DFT results

Formula  System  Functional  Remark  Result
CH<sub>3</sub>C(CH<sub>3</sub>)C(CH<sub>3</sub>)CH<sub>3</sub>_ads → CH<sub>3</sub>C(CH<sub>2</sub>)C(CH<sub>3</sub>)CH<sub>3</sub>_ads + H_ads on aluminum-terminated RuAl(100)  -  RPBE//rev-vdW-DF2  not checked against measurements  ΔE of reaction with adsorbates at infinite separation -0.43 eV
In-Ga-Zn oxide (amorphous, 1:1:4 metal atomic ratio)  In atom (bonded to 5 O; 2.58 Å from the defect) at interstitial H (charge -1; as a hydroxyl; nearest metals Ga at 2.5 Å, In at 2.5 Å, In at 2.6 Å, In at 2.7 Å and Zn at 2.8 Å)  LAK on r²SCAN geometries  such values missed their lab check, which had only other elements; a learned potential made the glass; it may ionize in a larger cell; metals trap two of the electrons, and in HSE06 such forms are almost never as stable as charge +1; includes a lasting rearrangement of the glass  ¹¹⁵In NMR quadrupolar coupling parameter C_Q 159 MHz
Al on Si's site in a stack of amorphous SiO<sub>2</sub> between Ru(0001) electrodes with 1.1 more O per nm²  8.4 angstrom from the electrode's outer atomic plane at interface no. 1, inside non-crystalline SiO<sub>2</sub>, bonding partners 4 O, 10.5×10¹³ per square centimetre  HSE06  one site in one model; a lone defect's would differ; includes a false magnetism of the electrode; far spins add noise; a hybrid's energy for a metal is a doubtful reference; not checked against measurements  formation energy at the electrode's Fermi level (against fcc Al and Si) 0.89 eV
*AlHCl₂ → *AlCl₂ + *H over Ni(111)  -  rev-vdW-DF2  the saddle is mainly another motion than the bond's breaking  d(Al–H) at the transition state for the bond being cleaved 1.61 Å; abs(ν<sub>imag</sub>) at the TS, rigid slab 349 cm^-1; total net Bader charge of the adsorbed species in the TS geometry 0.12 e; ZPE(TS) − ZPE(reactant state) -0.03 eV
AlH<sub>3</sub>F_ads → AlH<sub>2</sub>F_ads + H_ads on aluminum-terminated Al<sub>3</sub>Ti(110)  -  RPBE//rev-vdW-DF2  -  activation energy from the adsorbed reactant 0.01 eV
the gas-phase reaction Ni(CO)3(NCMe) → Ni(CO)3 + MeCN  NCMe: acetonitrile  PBE0-D3(BJ)  -  length of the Ni-N bond to the dissociating ligand before dissociation 1.955 Å; total Wiberg-Mayer bond order to the leaving ligand 0.23; k<sub>rel</sub> (relaxed force constant) of the bond undergoing dissociation 104 N/m; sum of Bader atomic charges over the leaving ligand in the reactant 0.01 e; electronic bond dissociation energy without fragment relaxation 95 kJ mol⁻¹
gas-phase reaction BBr3(thf) → BBr3 + THF  thf: tetrahydrofuran  a collision-limit estimate on CCSD(T)//PBE0-D3(BJ)  not checked against measurements  log10 of an upper bound on the high-pressure rate constant in s⁻¹ at 200 °C 9.4; log10 of an upper bound on the high-pressure rate constant in s⁻¹ at 300 °C 11.0; log10 of an upper bound on the high-pressure rate constant in s⁻¹ at 400 °C 12.2
Sr-substituted m-phase HfO<sub>2</sub> (P21/c) with a Sr cation fraction of 3.12% and a compensating O-vacancy fraction of 1.56%  in-plane lattice fixed to the polar phase's (001) plane at +2% biaxial strain, most stable orientation of this phase, one Hf<sub>31</sub>SrO<sub>63</sub> special quasirandom structure  r²SCAN+rVV10  -  effective coordination number of Sr 5.7; mean bond length around Sr 2.383 Å; effective coordination number of Hf 6.6; mean bond length around Hf 2.121 Å; effective coordination number of O 3.4; mean bond length around O 2.125 Å
otherwise clean Si(001)-2×1  reaction C2H5* → H* + C2H4(g) (β-hydride elimination; the group's β H atom goes to a surface Si atom that is two bonds from its site) at the two atoms of one dimer (Si-C2H5 and Si-H), 2.36 nm² cell  HSE06-D3(BJ)//r²SCAN+rVV10  not checked against measurements; a state with two lone dangling bonds may have a lower, spin-polarized form  reaction energy to the separated products 2.05 eV; E<sub>rxn</sub>, adsorbed final state, no desorption 1.47 eV; ΔE<sub>des</sub> of the gaseous product 0.58 eV
free pair of neutral aluminum and gold atoms  lowest state identified, spin-unrestricted SCF  scalar-relativistic r²SCAN  -  expectation value of the S² operator with the atoms 0.6 Å apart 2.01; expectation value of the S² operator with the atoms 0.7 Å apart 2.01; expectation value of the S² operator with the atoms 0.8 Å apart 2.01; expectation value of the S² operator with the atoms 0.9 Å apart 6.00; expectation value of the S² operator with the atoms 1 Å apart 2.80; expectation value of the S² operator with the atoms 1.1 Å apart 2.01
bare W(110) surface  reaction C6H13S* + H2O → HexSH + OH* at a full inhibitor layer of hexanethiol (bound by HexSH → C6H13S* + ½ H2; 6.1 per nm²), in-plane cell area 1.48 nm²  r²SCAN+rVV10  this method missed its lab check on layers' densities and losses; a higher saddle may lie on the way; an unconfirmed saddle; the reference surface relaxed to a lower form; the saddle may be that of another motion  transition-state level, with the zero of energy at the separated reactants 0.76 eV
amorphous InGaZnO4 (cooled at 270 K/ps)  O atom (bonded to 1 Ga and 2 Zn; 3.39 Å from the defect) at an O vacancy (charge 0; the missing O was bonded to 1 In and 2 Ga; nearest metals Ga at 1.7 Å, In at 2.0 Å, Ga at 2.1 Å, Ga at 3.0 Å and Zn at 3.3 Å)  LAK on r²SCAN geometries  such values missed their lab check; a learned potential made the glass  ¹⁷O NMR quadrupolar coupling parameter C_Q 4.51 MHz